Simulation summary

DFT-PBEsol predicts that the type-B ledge (close-packed, with a triangular microfacet as its riser) on the (111)-oriented surface of Ni (No. 225) (vicinal (553), 9.2 Å terraces, step height 1 ML, no reconstruction, avg. over Ni sites with CN = 9 for r_cut = 2.94 Å) has a displacement Δz from the ideal bulk site along the outward normal of the vicinal surface of -0.02 Å, an average bond length change relative to bulk of -0.6 %, a centre of gravity of the occupied d states referenced to the Fermi energy of -1.83 eV and a site-resolved magnetic moment of 0.69 μB.
DFT-PBEsol gives the [11̄0]-oriented step edge on the (110) face of Rh (No. 225) (vicinal (7 7 1̄), 13.2 Å terraces, step height 1 ML, no reconstruction, avg. over Rh sites with CN = 7 for r_cut = 3.20 Å) a displacement Δz from the ideal bulk site along the outward normal of the vicinal surface of -0.12 Å, an average bond length change relative to bulk of -2.1 % and a centre of gravity of the occupied d states referenced to the Fermi energy of -2.37 eV.